First-principles data

With HSE06 on r²SCAN geometries, we obtain for an ordered alloy formed by replacing 1 out of every 8 Ga atoms with Mg in gallium arsenide (space group F-43m, #216) (cell formula Ga7MgAs8, SG F-43m, charge 0, shear plane (111), shear direction [11-2], other σ_ij = 0) (remark: on a coarse k-mesh that may miss the band edges) a band gap (from the highest filled to the lowest empty level, so zero if the guest adds carriers, at r2SCAN's highest stress) of 0.00 eV.
Calculations on Al(CH3)Cl2* → Al(CH3)Cl* + Cl* on Mo(321) with harmonic transition-state theory on RPBE//rev-vdW-DF2 (remark: the saddle is mainly another motion than the bond's breaking; further bonds break past the saddle) yield a log10 of the forward rate constant in s⁻¹ (200 °C) of 13.0, a log10 of the forward rate constant in s⁻¹ (300 °C) of 13.1, a log10 of the forward rate constant in s⁻¹ (400 °C) of 13.1, a log10 of the backward rate constant in s⁻¹ (300 °C, per site at unit coverages) of 6.8 and a log10 of the reaction probability per collision from the gas (300 °C) of 0.0.
With transition-state theory on r²SCAN+rVV10, we obtain for the reaction MoO2Cl2 → MoO2Cl* + Cl* at a full inhibitor layer of trimethoxy(propyl)silane (bound by Si(nPr)(OMe)3 → SiC5H13O2* + CH3O*; 1.3 per nm²), less one molecule per cell, on bare C54-TiSi2(001) (1.57 nm² cell, gas at 10 Pa) (remark: not checked against measurements; an upper limit; other bonds change too; the inhibitors move aside, over an unknown barrier; the slab has a lower form; with estimated vibrations) a log10 of the net rate per site in s⁻¹, ignoring competing reactions (250 °C) of 4.2, a log10 of the net rate per site in s⁻¹, ignoring competing reactions (400 °C) of 4.2 and a log10 of the net rate per site in s⁻¹, ignoring competing reactions (550 °C) of 4.1.
With transition-state theory on optB88-vdW//r²SCAN+rVV10, we obtain for the reaction BuSH → SBu* + H* (by S-H scission; BuSH = butanethiol) on native oxide of molybdenum, modeled as amorphous MoO3 with 4.1 OH per nm² (1.46 nm² surface unit cell, gas-phase pressure of 10 Pa) (remark: r2SCAN+rVV10 missed its lab check on sticking probabilities; an upper limit; from a constrained structure, not a true saddle; one patch of a glass that a learned potential made; with estimated vibrations) a log10 of the rate constant of the reaction from the adsorbed state in s⁻¹ (250 °C) of 0.9.
Calculations on AlH2Cl* on Al/Sc-terminated Al3Sc(111) with rev-vdW-DF2 (remark: this method missed its lab check on binding energies; some starts fell apart, so it may be short-lived) yield a harmonic free energy of adsorption at 10 Pa (200 °C) of -0.46 eV, a harmonic free energy of adsorption at 10 Pa (300 °C) of -0.20 eV and a harmonic free energy of adsorption at 10 Pa (400 °C) of 0.05 eV.
With ωB97M-V/SMD//B3LYP-D4, we obtain for the second intermediate in the aqueous cleavage of the Ge-H bond of GeF3-H by HF (3 further explicit waters, etchant at 1 mol/L, associative path; at this point: adduct) a Ge-H Wiberg bond order (bond to the leaving group) of 0.85, an intrinsic atomic orbital charge on the central Ge of 1.59 e, an intrinsic atomic orbital charge on the leaving H of -0.15 e and a Ge-O Wiberg bond order (new bond) of 0.30.
Calculations on Ni(NH3)2(H2O)4²⁺ (aq) (octahedral structure, 2S + 1 = 3) with B3LYP-D4/C-PCM with no outer waters yield a bond length from Ni to ammonia of 2.077 Å, a shortest bond length from Ni to water of 2.126 Å and a longest bond length from Ni to water of 2.140 Å.
With LAK on r²SCAN geometries, we obtain for an O atom (bonded to 2 In and 1 Ga; 2.72 Å from the defect) at an O vacancy holding one H (charge -1; as H on metal; the missing O was bonded to 3 In and 1 Ga; nearest metals Ga at 1.4 Å, In at 2.0 Å, In at 2.5 Å, In at 3.6 Å and Ga at 3.9 Å) in amorphous mixed oxide of indium, gallium and zinc in the atomic proportions 3:1:1 (remark: such values missed their lab check; a learned potential made the glass; metals trap two of the electrons, and in HSE06 such forms are almost never as stable as charge +1) a quadrupole coupling C_Q of ¹⁷O of 3.53 MHz.
Calculations on P_Se–V_Se complex with both defects in the same Se plane of free-standing monolayer 2H-WSe2 with r²SCAN+rVV10 (remark: such values missed their lab check) yield a transition level above valence band (0/-1) of 0.54 eV, a transition level below conduction band (0/-1) of 1.16 eV and a transition level relative to the vacuum level (0/-1) of -4.81 eV.
With LAK on r²SCAN geometries, we obtain for an O atom (bonded to 3 In and 1 Ga at 1.97 to 2.25 Å) in amorphous In-Ga-O with In:Ga = 2:1 (melt-quench model no. 2, without defects) (remark: such values missed their lab check; a learned potential made the glass) a quadrupole coupling C_Q of ¹⁷O of 2.22 MHz.
With ωB97X-D3(BJ), we obtain for gaseous SF3 (name: sulfur trifluoride) a Hirshfeld charge on the S atom of 0.43 e, a least positive Hirshfeld charge on one F atom of -0.18 e, a most positive Hirshfeld charge on one F atom of -0.07 e, a Hirshfeld spin population on the S atom of 0.68, a lowest Hirshfeld spin population on one F atom of 0.08 and a highest Hirshfeld spin population on one F atom of 0.12.
Calculations on an inhibitor layer of p-toluidine (bound by toluidine → C7H8N* + ½ H2) on Ru(0001) (clean surface) (lateral cell area: 1.57 nm²) with RPBE//r²SCAN+rVV10 (remark: r2SCAN+rVV10 missed its lab check on layers' densities and losses) yield a reaction energy per added molecule (from 0 to 0.6 per nm²) of -0.38 eV, a reaction energy per added molecule (from 0.6 to 1.3 per nm²) of -0.09 eV, a reaction energy per added molecule (from 1.3 to 1.9 per nm²) of 0.13 eV and a reaction energy per added molecule (from 1.9 to 2.5 per nm²) of 1.50 eV.